Relaxed structures from a DFT study of W on In's site in InAl3As4 (P-43m)

They can include metastable forms and reference structures, such as a clean host or a free molecule. Learned potentials proposed many of the starting structures, and made any amorphous part.

A periodic cell (Al18As24In5W, charge +3), relaxed in r2SCAN with forces of up to 0.11 eV/Å left:
48
Lattice="-5.7807 -5.7807 5.7807 -5.7807 5.7807 5.7807 -5.7807 0 -11.5614" pbc="T T T"
As -7.171 -1.378 -10.167
Al -8.699 0.096 -8.635
As -7.297 1.531 -7.245
Al -8.628 -2.862 -5.851
In -5.788 -0.009 -5.745
Al -8.652 2.887 -5.694
As -10.163 -4.364 -4.379
As -7.3 -1.535 -4.273
As -10.048 1.48 -4.273
Al -11.628 -2.861 -2.857
Al -2.928 -0.058 -2.913
Al -8.655 -0.023 -2.881
Al -11.465 2.884 -2.872
Al -5.784 2.868 -2.881
As -7.292 -4.278 -1.531
As -10.032 -1.548 -1.528
As -4.309 -1.495 -1.5
As -13.033 1.53 -1.532
As -7.294 1.496 -1.503
As -10.051 4.303 -1.487
Al -8.67 -2.93 -0.002
In -11.514 -0.007 -0.033
In -5.82 -0.011 0.02
Al -8.668 2.877 -0.001
As -10.048 -4.278 1.525
As -13.026 -1.488 1.492
As -7.304 -1.546 1.521
As -10.044 1.496 1.497
As -4.312 1.53 1.527
As -7.286 4.308 1.479
Al -5.713 -2.862 2.85
Al -14.412 -0.058 2.906
Al -8.684 -0.024 2.874
Al -11.56 2.867 2.871
Al -5.876 2.886 2.865
As -10.038 -1.539 4.264
As -4.254 -1.492 4.254
As -7.292 1.481 4.267
As -7.181 -4.367 4.381
In -11.546 -0.009 5.733
Al -8.686 2.883 5.691
W -5.778 -5.763 5.778
Al -8.713 -2.86 5.849
In -5.776 0.012 5.773
As -10.046 1.528 7.245
As -7.301 -1.482 7.299
Al -8.64 0.095 8.628
As -10.174 -1.38 10.162

A periodic cell (Al18As24In5W, charge +1, atomic moments summing to 1.7 μB), relaxed in r2SCAN with forces of up to 0.14 eV/Å left:
48
Lattice="-5.7807 -5.7807 5.7807 -5.7807 5.7807 5.7807 -5.7807 0 -11.5614" pbc="T T T"
Al -8.672 0.044 -8.662
As -7.295 1.525 -7.265
Al -8.663 -2.883 -5.82
In -5.785 -0.004 -5.768
Al -8.672 2.904 -5.742
As -10.127 -4.339 -4.35
As -7.298 -1.522 -4.282
As -10.049 1.495 -4.274
Al -11.593 -2.885 -2.889
Al -8.663 -0.011 -2.889
Al -2.894 -0.026 -2.892
Al -11.519 2.904 -2.899
Al -5.778 2.878 -2.884
As -7.292 -4.28 -1.524
As -10.045 -1.531 -1.524
As -4.294 -1.502 -1.51
As -13.051 1.527 -1.529
As -7.285 1.495 -1.5
As -10.051 4.287 -1.498
As -15.904 -1.425 -1.437
Al -8.669 -2.91 -0.003
In -11.545 -0.004 -0.03
In -5.788 -0.004 0.019
Al -8.669 2.885 -0.003
As -1.441 -1.427 1.435
As -10.046 -4.28 1.516
As -13.042 -1.497 1.502
As -7.291 -1.528 1.514
As -10.053 1.496 1.494
As -4.291 1.528 1.527
As -7.287 4.291 1.489
Al -5.749 -2.886 2.882
Al -14.444 -0.026 2.885
Al -8.675 -0.012 2.882
Al -11.563 2.878 2.875
Al -5.824 2.906 2.894
As -7.216 -4.339 4.347
As -10.038 -1.526 4.271
As -4.264 -1.494 4.26
As -7.292 1.495 4.269
Al -8.667 2.902 5.739
W -5.782 -5.775 5.78
Al -8.676 -2.882 5.816
In -11.55 -0.005 5.756
In -5.778 0.01 5.776
As -7.295 -1.487 7.296
As -10.047 1.524 7.261
Al -8.669 0.046 8.658

A periodic cell (Al18As24In5W, charge -1), relaxed in r2SCAN with forces of up to 0.13 eV/Å left:
48
Lattice="-5.7807 -5.7807 5.7807 -5.7807 5.7807 5.7807 -5.7807 0 -11.5614" pbc="T T T"
As -7.303 1.51 -7.292
Al -8.704 -2.915 -5.793
In -5.793 -0.008 -5.802
Al -8.696 2.901 -5.799
As -10.147 -4.372 -4.374
As -7.304 -1.519 -4.296
As -10.064 1.497 -4.285
Al -11.565 -2.918 -2.926
Al -8.683 -0.012 -2.905
Al -2.884 -0.002 -2.88
Al -11.582 2.903 -2.923
Al -5.789 2.878 -2.895
As -7.304 -4.29 -1.519
As -10.065 -1.525 -1.522
As -4.289 -1.523 -1.524
As -13.072 1.511 -1.525
As -7.294 1.487 -1.506
As -10.059 4.265 -1.518
Al -8.682 -2.906 -0.009
In -11.582 -0.016 -0.023
In -5.775 -0.015 0.003
Al -8.681 2.887 -0.008
As -1.444 -1.424 1.42
As -10.061 -4.292 1.501
As -13.072 -1.519 1.506
As -7.296 -1.523 1.502
As -10.069 1.488 1.492
As -4.291 1.511 1.511
As -7.302 4.27 1.497
Al -5.799 -2.919 2.907
Al -14.478 -0.002 2.862
Al -8.679 -0.011 2.888
Al -2.889 -0.007 2.873
Al -11.578 2.879 2.877
Al -5.784 2.905 2.906
As -10.057 -1.522 4.272
As -4.282 -1.51 4.26
As -7.298 1.497 4.272
As -7.221 -4.369 4.357
Al -8.66 -2.913 5.776
In -11.567 -0.009 5.776
In -5.79 -0.009 5.771
Al -8.665 2.901 5.786
W -5.791 5.769 5.768
As -7.3 -1.507 7.284
As -10.063 1.511 7.274
Al -8.694 -0.004 8.671
As -10.136 -1.426 10.125

A periodic cell (Al18As24In5W, charge -1, atomic moments summing to 1.4 μB), relaxed in r2SCAN with forces of up to 0.13 eV/Å left:
48
Lattice="-5.7807 -5.7807 5.7807 -5.7807 5.7807 5.7807 -5.7807 0 -11.5614" pbc="T T T"
As -7.285 1.509 -7.298
Al -8.676 -2.913 -5.79
In -5.773 0.012 -5.791
Al -8.664 2.912 -5.801
As -10.117 -4.37 -4.391
As -7.291 -1.494 -4.295
As -10.05 1.517 -4.292
Al -11.55 -2.93 -2.936
Al -5.794 -2.883 -2.905
Al -14.44 0.008 -2.889
Al -8.672 0.01 -2.902
Al -2.879 0.003 -2.855
Al -11.563 2.923 -2.925
As -7.301 -4.273 -1.524
As -10.05 -1.518 -1.529
As -4.295 -1.509 -1.507
As -15.853 -1.411 -1.456
As -13.05 1.525 -1.53
As -7.282 1.507 -1.501
As -10.044 4.284 -1.518
Al -8.669 -2.883 -0.003
In -11.555 0.001 -0.031
In -5.779 0.002 0.02
Al -8.669 2.901 -0.001
As -10.039 -4.273 1.517
As -13.044 -1.506 1.499
As -7.284 -1.515 1.521
As -1.494 -1.417 1.456
As -10.058 1.506 1.497
As -4.292 1.527 1.526
As -7.294 4.29 1.51
Al -14.461 0.001 2.85
Al -11.548 -2.883 2.897
Al -5.787 -2.93 2.929
Al -8.666 0.009 2.896
Al -2.901 0.01 2.884
Al -5.779 2.927 2.922
As -10.045 -1.5 4.284
As -4.271 -1.512 4.272
As -7.291 1.517 4.288
As -7.221 -4.369 4.382
Al -8.66 -2.912 5.784
In -11.563 0.01 5.777
In -5.778 -0.01 5.775
Al -8.678 2.908 5.796
W -5.784 5.723 5.782
As -7.284 -1.507 7.282
As -10.056 1.505 7.293

A periodic cell (Al18As24In5W, charge -3, atomic moments summing to 1.6 μB), relaxed in r2SCAN:
48
Lattice="-5.7807 -5.7807 5.7807 -5.7807 5.7807 5.7807 -5.7807 0 -11.5614" pbc="T T T"
As -7.228 1.477 -7.361
As -9.953 -1.464 -7.296
As -10.061 4.048 -7.183
In -5.728 0.005 -5.838
Al -8.618 2.758 -5.767
Al -8.611 -2.816 -5.738
As -10.088 -4.319 -4.468
As -10.074 1.445 -4.28
As -7.221 -1.435 -4.248
As -13.189 -1.384 -4.143
Al -11.584 -2.897 -3.064
Al -11.582 2.977 -3.025
Al -8.672 0.01 -2.867
Al -2.93 0.023 -2.887
As -10.074 -1.538 -1.566
As -10.011 4.274 -1.571
As -7.33 -4.247 -1.53
As -4.277 -1.506 -1.516
As -7.26 1.521 -1.504
As -13.056 1.624 -1.538
In -11.58 0.026 -0.106
Al -8.637 -2.787 0.018
In -5.844 -0.077 0.05
Al -8.648 2.919 -0.007
As -10.042 -4.239 1.463
As -13.051 -1.503 1.454
As -10.069 1.512 1.465
As -4.3 1.481 1.487
As -7.264 4.311 1.525
As -7.218 -1.612 1.612
Al -14.48 0.05 2.791
Al -8.656 -0.042 2.811
Al -2.795 -0.039 2.766
Al -11.544 -2.86 2.88
Al -5.79 2.819 2.905
Al -11.552 2.896 2.89
Al -5.363 -3.502 3.485
As -10.078 -1.459 4.284
As -7.307 1.453 4.257
As -7.509 -4.239 4.355
In -5.832 -0.119 5.787
In -11.556 0.084 5.79
Al -8.547 2.983 5.761
Al -8.698 -2.791 5.887
As -7.035 4.512 7.007
As -9.996 1.607 7.191
Al -9.285 0.362 9.209
W -11.347 0.235 11.058

A periodic cell (Al18As24In5W, charge -3, atomic moments summing to 2.8 μB), relaxed in r2SCAN with forces of up to 0.12 eV/Å left:
48
Lattice="-5.7807 -5.7807 5.7807 -5.7807 5.7807 5.7807 -5.7807 0 -11.5614" pbc="T T T"
As -9.973 -1.464 -7.287
As -7.249 1.474 -7.341
In -5.755 -0.008 -5.834
Al -8.642 2.801 -5.799
Al -8.649 -2.842 -5.743
As -10.079 -4.265 -4.331
As -10.058 1.463 -4.291
As -7.236 -1.458 -4.246
Al -11.592 -2.863 -2.981
Al -11.567 2.976 -3.021
Al -8.673 0.015 -2.874
Al -2.93 0.034 -2.9
As -10.021 4.272 -1.553
As -7.303 -4.253 -1.51
As -10.063 -1.504 -1.523
As -4.275 -1.51 -1.545
As -7.268 1.506 -1.497
As -13.05 1.63 -1.527
In -11.584 0.04 -0.078
Al -8.643 -2.814 0.028
In -5.83 -0.093 0.027
Al -8.645 2.92 -0.012
As -10.077 -4.251 1.453
As -13.074 -1.49 1.461
As -10.054 1.507 1.464
As -4.296 1.463 1.455
As -7.268 4.306 1.518
As -7.213 -1.614 1.61
Al -8.664 -0.05 2.826
Al -2.807 -0.033 2.765
Al -14.472 0.05 2.841
Al -11.566 -2.874 2.875
Al -5.793 2.795 2.866
Al -11.548 2.881 2.886
Al -5.383 -3.451 3.412
As -7.306 1.449 4.244
As -10.097 -1.473 4.271
As -4.331 4.045 4.319
As -7.481 -4.285 4.353
Al -8.538 3 5.731
Al -8.695 -2.81 5.848
In -5.837 -0.095 5.797
In -11.542 0.069 5.792
As -7.038 4.504 7.026
As -9.975 1.606 7.169
As -7.421 -1.392 7.421
Al -9.197 0.335 9.139
W -11.249 0.287 11.098

A periodic cell (Al18As24In5W, charge -2, atomic moments summing to 0.4 μB), relaxed in r2SCAN:
48
Lattice="-5.7807 -5.7807 5.7807 -5.7807 5.7807 5.7807 -5.7807 0 -11.5614" pbc="T T T"
As -7.304 1.507 -7.306
Al -8.717 -2.939 -5.784
In -5.793 0 -5.804
Al -8.687 2.905 -5.813
As -10.158 -4.403 -4.403
As -7.312 -1.509 -4.303
As -10.066 1.508 -4.294
Al -11.554 -2.947 -2.954
Al -5.807 -2.887 -2.906
Al -8.686 0 -2.907
Al -2.883 0.012 -2.864
Al -11.59 2.91 -2.928
As -7.309 -4.283 -1.519
As -10.069 -1.524 -1.531
As -4.298 -1.521 -1.521
As -15.883 -1.415 -1.453
As -13.069 1.513 -1.526
As -7.293 1.498 -1.509
As -10.057 4.271 -1.525
Al -8.68 -2.883 -0.008
In -11.575 -0.011 -0.028
In -5.781 -0.01 0.007
Al -8.682 2.896 -0.008
As -1.485 -1.423 1.441
As -10.055 -4.283 1.501
As -13.063 -1.517 1.503
As -7.288 -1.522 1.513
As -10.07 1.498 1.496
As -4.296 1.516 1.512
As -7.308 4.276 1.504
Al -14.479 0.01 2.845
Al -11.559 -2.888 2.887
Al -5.805 -2.948 2.936
Al -8.675 -0.001 2.89
Al -2.901 -0.004 2.868
Al -5.776 2.916 2.914
As -10.049 -1.514 4.279
As -4.282 -1.521 4.265
As -7.3 1.51 4.28
As -7.205 -4.401 4.384
Al -8.644 -2.935 5.765
In -11.568 -0.004 5.777
In -5.789 -0.02 5.768
Al -8.679 2.903 5.799
W -5.795 5.707 5.775
As -7.295 -1.517 7.277
As -10.062 1.502 7.289
Al -8.682 -0.006 8.675

A periodic cell (Al18As24In5W, charge -2, atomic moments summing to 1.9 μB), relaxed in r2SCAN with forces of up to 0.10 eV/Å left:
48
Lattice="-5.7807 -5.7807 5.7807 -5.7807 5.7807 5.7807 -5.7807 0 -11.5614" pbc="T T T"
As -7.317 1.505 -7.296
Al -8.707 -2.956 -5.781
In -5.802 0.004 -5.808
Al -8.702 2.933 -5.817
As -10.105 -4.411 -4.34
As -7.312 -1.51 -4.303
As -10.07 1.516 -4.297
Al -11.551 -2.96 -2.936
Al -5.808 -2.888 -2.901
Al -8.69 0.007 -2.914
Al -2.895 -0.006 -2.896
Al -11.59 2.924 -2.924
As -7.294 -4.277 -1.501
As -10.066 -1.519 -1.532
As -4.291 -1.517 -1.525
As -13.069 1.495 -1.535
As -7.293 1.5 -1.51
As -10.059 4.266 -1.511
Al -8.68 -2.881 -0.006
In -11.576 -0.014 -0.025
In -5.781 -0.01 0.005
W -0.025 -0.016 -0.007
Al -8.682 2.886 -0.007
As -10.073 -4.276 1.488
As -13.07 -1.512 1.506
As -7.293 -1.513 1.515
As -1.476 -1.411 1.462
As -10.074 1.502 1.498
As -4.295 1.502 1.518
As -7.301 4.27 1.492
Al -5.804 -2.958 2.911
Al -11.562 -2.888 2.884
Al -14.469 -0.004 2.876
Al -8.672 0.01 2.897
Al -2.903 -0.024 2.88
Al -5.771 2.933 2.913
As -7.257 -4.401 4.307
As -10.05 -1.514 4.279
As -4.287 -1.543 4.267
As -7.291 1.517 4.281
Al -8.652 -2.95 5.763
In -11.557 0.001 5.783
In -5.788 -0.031 5.769
Al -8.661 2.928 5.799
As -7.288 -1.538 7.275
As -10.044 1.499 7.277
Al -8.68 -0.03 8.665
As -10.115 -1.396 10.099

A periodic cell (Al18As24In5W, atomic moments summing to 0.9 μB), relaxed in r2SCAN with forces of up to 0.15 eV/Å left:
48
Lattice="-5.7807 -5.7807 5.7807 -5.7807 5.7807 5.7807 -5.7807 0 -11.5614" pbc="T T T"
Al -8.65 0.021 -8.684
As -7.277 1.515 -7.284
Al -8.664 -2.89 -5.809
In -5.767 0 -5.786
Al -8.67 2.899 -5.781
As -10.119 -4.346 -4.371
As -7.285 -1.509 -4.293
As -10.044 1.497 -4.284
Al -11.564 -2.901 -2.913
Al -8.66 -0.005 -2.899
Al -2.873 -0.015 -2.883
Al -11.54 2.905 -2.916
As -7.294 -4.279 -1.534
As -10.043 -1.523 -1.527
As -4.28 -1.512 -1.517
As -13.052 1.52 -1.533
As -7.275 1.495 -1.505
As -10.043 4.277 -1.513
As -15.899 -1.435 -1.438
Al -8.664 -2.902 -0.01
In -11.554 -0.006 -0.033
In -5.768 -0.006 0.009
Al -8.663 2.889 -0.009
As -10.036 -4.28 1.512
As -13.046 -1.508 1.496
As -7.282 -1.521 1.504
As -10.052 1.497 1.487
As -4.276 1.523 1.515
As -7.282 4.282 1.49
Al -11.551 -2.896 2.89
Al -5.766 -2.902 2.891
Al -14.455 -0.016 2.862
Al -8.667 -0.006 2.878
Al -11.56 2.885 2.869
Al -5.791 2.906 2.896
As -10.041 -1.512 4.268
As -4.257 -1.497 4.25
As -7.285 1.497 4.264
As -7.213 -4.345 4.351
Al -8.663 -2.889 5.788
In -11.558 0 5.757
In -5.773 0.001 5.768
Al -8.658 2.897 5.764
As -7.211 4.348 7.2
As -7.29 -1.492 7.289
As -10.053 1.512 7.264
Al -8.678 0.022 8.664
W -11.554 0 11.549

A periodic cell (Al18As24In5W, atomic moments summing to 2.3 μB), relaxed in r2SCAN with forces of up to 0.14 eV/Å left:
48
Lattice="-5.7807 -5.7807 5.7807 -5.7807 5.7807 5.7807 -5.7807 0 -11.5614" pbc="T T T"
As -7.29 1.513 -7.288
Al -8.664 -2.906 -5.805
In -5.778 0.003 -5.786
Al -8.655 2.913 -5.78
As -10.107 -4.36 -4.382
As -7.294 -1.507 -4.292
As -10.048 1.52 -4.291
Al -11.565 -2.925 -2.929
Al -5.79 -2.891 -2.905
Al -14.413 0.024 -2.916
Al -8.669 0.005 -2.902
Al -2.895 -0.004 -2.868
Al -11.543 2.931 -2.924
As -7.293 -4.277 -1.52
As -10.047 -1.529 -1.537
As -4.302 -1.502 -1.505
As -15.819 -1.41 -1.48
As -13.039 1.531 -1.538
As -7.285 1.502 -1.502
As -10.042 4.29 -1.515
Al -8.669 -2.893 -0.003
In -11.543 0 -0.039
In -5.791 0 0.028
Al -8.669 2.895 -0.003
As -10.046 -4.276 1.513
As -13.035 -1.499 1.496
As -7.289 -1.526 1.528
As -1.526 -1.413 1.478
As -10.054 1.501 1.496
As -4.303 1.532 1.535
As -7.295 4.294 1.506
Al -11.551 -2.891 2.896
Al -5.775 -2.925 2.921
Al -14.444 -0.005 2.86
Al -8.669 0.004 2.895
Al -2.928 0.024 2.912
Al -5.8 2.933 2.919
As -10.041 -1.512 4.282
As -4.282 -1.514 4.283
As -7.293 1.52 4.287
As -7.233 -4.359 4.376
Al -8.673 -2.906 5.802
In -11.557 0.001 5.772
In -5.778 0.003 5.775
Al -8.686 2.911 5.776
W -5.783 5.708 5.78
As -7.275 -1.508 7.273
As -10.051 1.509 7.284

A periodic cell (Al18As24In5W, charge +2, atomic moments summing to 0.9 μB), relaxed in r2SCAN with forces of up to 0.17 eV/Å left:
48
Lattice="-5.7807 -5.7807 5.7807 -5.7807 5.7807 5.7807 -5.7807 0 -11.5614" pbc="T T T"
Al -8.671 0.068 -8.661
As -7.281 1.521 -7.262
As -10.154 4.345 -7.183
Al -8.632 -2.872 -5.847
In -5.77 -0.004 -5.759
Al -8.651 2.89 -5.725
As -10.143 -4.332 -4.394
As -13.073 -1.488 -4.267
As -7.291 -1.525 -4.29
As -10.039 1.485 -4.279
Al -11.6 -2.877 -2.878
Al -8.65 -0.018 -2.891
Al -2.901 -0.049 -2.904
Al -11.487 2.892 -2.894
Al -5.773 2.875 -2.884
As -7.296 -4.277 -1.543
As -10.032 -1.538 -1.532
As -4.3 -1.501 -1.512
As -13.037 1.522 -1.54
As -7.282 1.495 -1.508
As -10.046 4.292 -1.499
Al -8.664 -2.917 -0.01
In -11.524 -0.007 -0.039
In -5.799 -0.007 0.014
Al -8.665 2.881 -0.011
As -10.034 -4.277 1.523
As -13.025 -1.496 1.49
As -7.291 -1.536 1.51
As -10.046 1.496 1.488
As -4.295 1.526 1.521
As -7.282 4.296 1.474
Al -5.73 -2.881 2.856
Al -14.427 -0.049 2.882
Al -8.676 -0.019 2.87
Al -11.56 2.875 2.862
Al -5.844 2.896 2.87
As -4.249 -1.498 4.242
As -10.034 -1.529 4.265
As -7.287 1.486 4.257
As -7.187 -4.334 4.376
In -11.553 -0.006 5.731
Al -8.676 2.886 5.707
W -5.778 -5.772 5.775
Al -8.694 -2.871 5.827
In -5.768 0.011 5.764
As -10.048 1.516 7.245
As -7.183 4.34 7.171
Al -8.655 0.064 8.639

A periodic cell (Al18As24In5W, charge -2, atomic moments summing to 0.8 μB), relaxed in r2SCAN:
48
Lattice="-5.7807 -5.7807 5.7807 -5.7807 5.7807 5.7807 -5.7807 0 -11.5614" pbc="T T T"
As -7.326 1.486 -7.244
Al -9.581 -3.803 -6.456
W -11.361 -5.594 -5.888
In -11.506 -0.044 -5.817
Al -8.725 2.886 -5.772
In -5.891 -0.07 -5.661
As -7.45 -1.619 -4.33
As -10.071 1.495 -4.252
As -10.094 -4.33 -4.117
Al -5.877 -2.787 -2.907
Al -8.614 -0.038 -2.914
Al -2.906 0.013 -2.861
Al -11.614 2.94 -2.945
Al -5.794 2.894 -2.896
Al -11.605 -2.917 -2.842
As -13.088 1.505 -1.573
As -7.296 -4.273 -1.485
As -10.1 -1.474 -1.502
As -4.278 -1.517 -1.493
As -15.843 -1.422 -1.494
As -7.321 1.545 -1.493
As -10.12 4.258 -1.448
Al -8.717 -2.874 -0.02
In -11.623 0.039 -0.001
In -5.784 0.03 -0.025
Al -8.714 2.896 0.036
As -7.33 -1.464 1.449
As -1.361 -1.321 1.35
As -10.067 -4.273 1.5
As -13.099 -1.501 1.523
As -10.119 1.534 1.547
As -4.275 1.521 1.502
As -7.296 4.281 1.527
Al -5.826 -2.856 2.831
Al -2.851 -0.02 2.839
Al -8.694 0.021 2.882
Al -5.777 2.897 2.928
Al -14.486 -0.041 2.974
As -4.276 -1.529 4.181
As -7.202 -4.311 4.269
As -10.052 -1.512 4.274
As -7.29 1.494 4.294
Al -8.645 -2.935 5.745
In -11.55 0.01 5.798
Al -8.614 2.95 5.805
As -7.254 -1.552 7.224
As -10.024 1.531 7.269
Al -8.623 -0.04 8.611

A periodic cell (Al18As24In5W, charge -2, atomic moments summing to 2.3 μB), relaxed in r2SCAN with forces of up to 0.14 eV/Å left:
48
Lattice="-5.7807 -5.7807 5.7807 -5.7807 5.7807 5.7807 -5.7807 0 -11.5614" pbc="T T T"
As -7.34 1.504 -7.252
Al -9.449 -3.655 -6.366
W -11.312 -5.516 -5.835
In -11.539 -0.032 -5.801
Al -8.745 2.915 -5.789
In -5.895 -0.052 -5.688
As -7.44 -1.609 -4.335
As -10.086 1.513 -4.268
As -10.022 -4.291 -4.031
Al -5.87 -2.819 -2.908
Al -8.652 -0.033 -2.921
Al -2.919 -0.009 -2.913
Al -5.801 2.892 -2.902
Al -11.612 2.96 -2.946
Al -11.607 -2.906 -2.825
As -13.075 1.484 -1.597
As -10.1 -1.469 -1.478
As -4.299 -1.502 -1.514
As -7.309 1.51 -1.509
As -10.116 4.257 -1.45
As -7.262 -4.281 -1.45
Al -8.718 -2.89 -0.015
In -11.616 0.044 0.007
In -5.792 0.01 -0.007
Al -8.713 2.867 0.004
As -1.367 -1.322 1.343
As -10.092 -4.281 1.491
As -13.104 -1.492 1.52
As -7.335 -1.491 1.47
As -10.102 1.519 1.537
As -4.274 1.507 1.494
As -7.301 4.262 1.482
Al -2.846 -0.017 2.835
Al -5.823 -2.903 2.851
Al -8.692 0.009 2.888
Al -5.793 2.889 2.888
Al -14.454 -0.046 3.013
As -7.239 -4.371 4.23
As -4.307 -1.5 4.173
As -10.05 -1.529 4.267
As -7.292 1.499 4.283
Al -8.638 -2.961 5.729
In -11.521 -0.001 5.806
Al -8.624 2.963 5.784
As -7.274 -1.566 7.239
As -10.013 1.531 7.264
Al -8.665 -0.05 8.628
As -10.136 -1.44 10.054

A periodic cell (Al18As24In5W, charge -3, atomic moments summing to 2.8 μB), relaxed in r2SCAN with forces of up to 0.12 eV/Å left:
48
Lattice="-5.7807 -5.7807 5.7807 -5.7807 5.7807 5.7807 -5.7807 0 -11.5614" pbc="T T T"
As -7.312 1.483 -7.27
Al -9.494 -3.675 -6.381
W -11.36 -5.527 -5.918
In -11.534 -0.047 -5.795
Al -8.723 2.877 -5.805
In -5.883 -0.069 -5.707
As -7.423 -1.607 -4.316
As -10.068 1.494 -4.263
As -10.084 -4.311 -4.07
Al -11.607 2.941 -2.956
Al -11.592 -2.904 -2.853
Al -5.861 -2.816 -2.89
Al -8.643 -0.038 -2.905
Al -2.913 0.012 -2.902
As -13.082 1.495 -1.579
As -7.286 -4.27 -1.452
As -10.107 -1.458 -1.467
As -4.276 -1.509 -1.508
As -7.299 1.516 -1.501
As -10.095 4.247 -1.464
Al -8.723 -2.871 -0.005
In -5.779 0.005 -0.013
In -11.624 0.051 0.016
Al -8.698 2.88 0.015
As -10.104 -4.279 1.484
As -13.114 -1.496 1.513
As -7.322 -1.486 1.475
As -10.098 1.53 1.54
As -4.261 1.5 1.477
As -7.287 4.266 1.506
Al -2.815 -0.027 2.802
Al -11.583 -2.873 2.878
Al -5.82 -2.911 2.887
Al -8.693 0.011 2.889
Al -5.76 2.874 2.899
Al -14.48 -0.015 2.97
As -7.308 -4.309 4.237
As -4.289 -1.487 4.169
As -10.077 -1.495 4.274
As -7.285 1.491 4.281
As -4.323 4.271 4.293
Al -8.646 -2.927 5.733
In -11.543 0.027 5.811
Al -8.606 2.947 5.804
As -7.121 4.433 7.115
As -7.291 -1.542 7.257
As -10.022 1.532 7.281
Al -8.698 -0.05 8.678

A periodic cell (Al18As24In5W, charge -2, atomic moments summing to 2.3 μB), relaxed in r2SCAN with forces of up to 0.12 eV/Å left:
48
Lattice="-5.7807 -5.7807 5.7807 -5.7807 5.7807 5.7807 -5.7807 0 -11.5614" pbc="T T T"
As -9.975 -1.466 -7.282
As -7.241 1.47 -7.345
As -10.068 4.1 -7.178
Al -8.613 -2.821 -5.758
In -5.745 -0.009 -5.828
Al -8.608 2.78 -5.772
As -10.065 -4.312 -4.415
As -10.052 1.454 -4.29
As -7.228 -1.457 -4.242
As -13.191 -1.388 -4.141
Al -11.594 -2.887 -3.009
Al -11.557 2.973 -3.028
Al -8.667 0.006 -2.87
Al -2.95 0.003 -2.903
As -10.022 4.27 -1.552
As -7.319 -4.261 -1.532
As -10.053 -1.538 -1.544
As -4.292 -1.506 -1.521
As -7.269 1.503 -1.491
As -13.04 1.629 -1.533
In -11.57 0.02 -0.097
Al -8.63 -2.827 0.029
Al -8.649 2.909 -0.007
In -5.835 -0.069 0.051
As -10.062 -4.258 1.466
As -13.041 -1.504 1.462
As -10.055 1.495 1.462
As -4.301 1.493 1.494
As -7.269 4.306 1.522
As -7.204 -1.615 1.615
Al -14.462 0.017 2.825
Al -8.654 -0.047 2.826
Al -2.822 -0.025 2.781
Al -11.553 -2.886 2.889
Al -5.795 2.833 2.907
Al -11.545 2.874 2.884
Al -5.408 -3.405 3.365
As -7.51 -4.233 4.332
As -10.09 -1.469 4.274
As -7.301 1.458 4.253
Al -8.555 2.988 5.732
In -5.834 -0.086 5.798
In -11.563 0.061 5.771
Al -8.727 -2.78 5.882
As -7.062 4.505 7.031
As -9.996 1.591 7.158
Al -9.187 0.36 9.13
W -11.339 0.292 11.083

A periodic cell (Al36As48In11W, charge +1, atomic moments summing to 1.7 μB), relaxed in r2SCAN:
96
Lattice="5.7807 11.5614 5.7807 5.7807 5.7807 -11.5614 -5.7807 11.5614 -5.7807" pbc="T T T"
As 1.42 18.765 -15.92
Al 0.033 14.455 -14.45
Al 2.899 11.545 -14.44
Al 2.889 17.311 -14.449
As 4.264 13.08 -13.075
As 1.502 15.841 -13.052
As 4.257 18.851 -13.082
As 4.26 24.62 -13.078
In -0.002 11.576 -11.556
In 5.777 11.586 -11.563
Al 2.892 14.453 -11.552
In 5.78 17.349 -11.559
In -0.005 17.353 -11.552
Al 2.886 20.227 -11.56
In 5.779 23.127 -11.561
Al 2.891 8.673 -11.521
As 4.275 10.075 -10.056
As -1.507 15.84 -10.056
As 4.275 15.846 -10.056
As 4.281 21.613 -10.061
As 1.506 13.074 -10.049
As 7.29 13.075 -10.048
As 1.508 18.851 -10.047
As 7.302 18.854 -10.036
As 7.295 24.617 -10.044
Al 2.885 5.818 -8.672
Al -0.015 8.686 -8.658
Al 5.744 8.669 -8.676
Al 8.658 11.544 -8.68
Al -2.896 11.599 -8.672
Al 2.884 11.565 -8.665
Al 0.005 14.465 -8.669
Al 5.775 14.454 -8.673
Al 2.887 17.341 -8.663
Al 8.671 17.313 -8.668
Al 5.781 20.23 -8.663
Al 2.898 23.119 -8.678
As 4.263 7.297 -7.28
As 7.277 10.034 -7.301
As 1.503 10.059 -7.284
As -1.503 13.078 -7.294
As 4.266 13.079 -7.29
As 1.5 15.847 -7.271
As 7.272 15.844 -7.282
As 4.259 18.864 -7.283
As 1.505 21.63 -7.286
As 7.295 21.602 -7.27
As 4.277 24.644 -7.308
As 10.14 18.767 -7.198
Al 2.9 2.905 -5.792
In 0.003 5.795 -5.779
Al 2.888 8.684 -5.771
In 0.006 11.573 -5.782
In 5.786 11.573 -5.795
Al -2.898 14.45 -5.813
Al 2.889 14.458 -5.773
Al 8.671 14.456 -5.811
W 11.559 17.336 -5.779
In -0.016 17.354 -5.772
In 5.767 17.358 -5.78
Al 2.876 20.241 -5.773
Al -2.892 8.674 -5.744
As 10.134 15.92 -4.351
As 1.509 7.293 -4.271
As -1.494 10.061 -4.276
As 4.288 10.067 -4.279
As 1.511 13.07 -4.27
As 7.307 13.083 -4.279
As -1.523 15.816 -4.281
As 4.272 15.85 -4.273
As 7.269 18.863 -4.265
As 4.254 21.632 -4.265
As 1.498 18.864 -4.25
Al 0.037 2.891 -2.886
Al 2.894 5.784 -2.893
Al 0.005 8.673 -2.885
Al 5.784 8.677 -2.889
Al 2.896 11.56 -2.891
Al -0.002 14.446 -2.891
Al 5.783 14.461 -2.901
Al 2.88 17.339 -2.878
Al -0.035 20.238 -2.886
As 1.503 4.293 -1.503
As 4.268 7.298 -1.511
As 1.504 10.064 -1.504
As 4.274 13.082 -1.518
As 1.499 15.832 -1.497
As 7.293 15.85 -1.522
As 4.251 18.864 -1.5
As 1.425 21.701 -1.422
Al 2.884 8.673 -0.002
In 5.778 11.577 -0.011
Al 2.895 14.449 0.005
As 4.276 10.063 1.493
As 7.293 13.082 1.491
As 4.289 15.82 1.518
